We ran PBEsol+DMFT on cobalt aluminum silicide (Co₅Al₄Si) [P4/mmm, no. 123] and found that its maximum long-time d-shell magnetic moment in the paramagnetic phase is 0.250 μ_B, its maximum short-time (τ = 0) d-shell moment is 1.326 μ_B and its quasi-particle mass in units of the bare band mass is 1.450.
When Mn2CuAu3 [Cmmm] (+1.2% shear strain between [001] and [100]) is calculated with PBEsol+DMFT, the maximum long-time d-shell magnetic moment in the paramagnetic phase is 3.780 μ_B and the maximum short-time (τ = 0) d-shell moment is 3.874 μ_B.
When CrMn2Pd [Fm-3m] (on the lattice of CrMn2Ni) is calculated with PBEsol+DMFT, the maximum long-time d-shell magnetic moment in the paramagnetic phase is 3.351 μ_B and the maximum short-time (τ = 0) d-shell moment is 3.557 μ_B.
When Co₃Bi intermetallic [I4/mmm, no. 139] is calculated with PBEsol+DMFT, the maximum long-time d-shell magnetic moment in the paramagnetic phase is 1.212 μ_B, the maximum short-time (τ = 0) d-shell moment is 1.684 μ_B and the quasi-particle mass in units of the bare band mass is 2.873.
When titanium copper telluride (Ti₆CuTe₂) [P6̄2m, no. 189] is calculated with PBEsol+DMFT, the maximum long-time d-shell magnetic moment in the paramagnetic phase is 0.178 μ_B, the maximum short-time (τ = 0) d-shell moment is 1.685 μ_B and the quasi-particle mass in units of the bare band mass is 1.240.
When HfCrN [P4/nmm] (-1% uniaxial strain along [001]) is calculated with PBEsol+DMFT, the maximum long-time d-shell magnetic moment in the paramagnetic phase is 0.361 μ_B, the maximum short-time (τ = 0) d-shell moment is 2.014 μ_B and the quasi-particle mass in units of the bare band mass is 1.393.
We ran PBEsol+DMFT on strontium manganese tungsten oxide (SrMnWO₆) [P312, no. 149] and found that its maximum long-time d-shell magnetic moment in the paramagnetic phase is 2.942 μ_B and its maximum short-time (τ = 0) d-shell moment is 3.143 μ_B.
When barium vanadium hydride (BaVH₆) [R3̄, no. 148] is calculated with PBEsol+DMFT, the maximum long-time d-shell magnetic moment in the paramagnetic phase is 1.143 μ_B and the maximum short-time (τ = 0) d-shell moment is 1.666 μ_B.